Relaxed structures from a DFT study of the reaction SiH2I2* → SiH2I* + I* on Si-terminated Mo3Si(110) precovered with 3.7 PF3 per nm²

They can include metastable forms and reference structures, such as a clean host or a free molecule. Learned potentials proposed many of the starting structures, and made any amorphous part.

A slab (F15Mo48P5Si24), relaxed in rev-vdW-DF2 with the first 32 atoms held:
92
Lattice="11.9807 0 0 -3.9936 11.2955 0 0 0 22.5" pbc="T T F"
Si 5.99 0 6
Si 9.984 1.412 6
Si 1.997 2.824 6
Si 5.99 4.236 6
Si -1.997 5.648 6
Si 1.997 7.06 6
Si 5.99 8.472 6
Si -1.997 9.884 6
Mo 0.499 0.706 6.865
Mo 3.494 0.706 6.865
Mo -0.499 3.53 6.865
Mo 8.486 3.53 6.865
Mo 4.493 6.354 6.865
Mo 7.488 6.354 6.865
Mo 0.499 9.178 6.865
Mo 3.494 9.178 6.865
Mo 7.987 0.706 7.729
Mo 5.99 2.118 7.729
Mo 3.994 3.53 7.729
Mo 1.997 4.942 7.729
Mo 0 6.354 7.729
Mo -1.997 7.766 7.729
Mo 7.987 9.178 7.729
Mo 5.99 10.589 7.729
Mo 1.498 2.118 8.594
Mo 10.483 2.118 8.594
Mo 6.489 4.942 8.594
Mo 9.485 4.942 8.594
Mo 2.496 7.766 8.594
Mo 5.491 7.766 8.594
Mo -1.498 10.589 8.594
Mo 1.498 10.589 8.594
Si -0.003 0.012 9.448
Si 4.001 1.404 9.445
Si 7.998 2.821 9.449
Si -0.004 4.228 9.422
Si 4.007 5.649 9.424
Si 7.979 7.066 9.442
Si -0.003 8.487 9.422
Si 3.993 9.881 9.46
Mo 9.434 0.635 10.323
Mo 6.553 0.766 10.325
Mo 5.479 3.419 10.31
Mo 2.59 3.593 10.309
Mo 1.431 6.257 10.297
Mo -1.466 6.466 10.3
Mo -2.593 9.13 10.309
Mo 6.529 9.257 10.314
Mo 0.021 2.149 11.148
Mo 10.01 3.561 11.143
Mo 7.995 4.95 11.139
Mo 1.976 9.155 11.141
Mo 2.001 0.714 11.152
Mo 5.984 6.34 11.152
Mo 3.974 7.745 11.154
Mo -0.012 10.581 11.161
Mo 0.463 4.891 12.118
Mo 3.558 5.035 12.063
Mo -0.435 7.853 12.062
Mo 7.591 10.755 12.248
Mo 4.404 1.998 12.264
Mo 7.62 2.287 12.252
Mo 8.397 7.635 12.259
Mo 4.352 10.402 12.261
Si 9.928 1.331 12.634
Si -1.922 5.72 12.649
Si 6.063 8.552 12.637
Si 6.039 0.099 12.655
Si 2.035 2.914 12.668
Si 5.912 4.16 12.656
Si 1.938 6.976 12.666
Si -2.049 9.778 12.662
P 4.19 1.901 14.635
P 8.07 2.811 14.562
P 8.286 7.322 14.62
P 3.894 9.786 14.558
P 7.811 11.247 14.592
F 9.15 3.948 14.807
F 2.593 8.906 14.802
F 0.138 1.456 14.979
F 7.427 6.083 15.092
F 3.034 0.985 15.202
F 4.869 8.837 15.373
F 3.9 3.188 15.502
F 6.969 3.399 15.536
F -2.409 7.066 15.504
F -3.033 10.608 15.489
F 5.331 1.297 15.552
F 8.697 1.794 15.59
F 7.611 8.365 15.595
F 6.622 11.025 15.605
F 3.614 10.81 15.717
